Formula; Symmetry; System; Functional; Specific surface energy [J/m^2]
Ge2TeO6; P31m; (11-20) facet; r2SCAN+D4; 0.92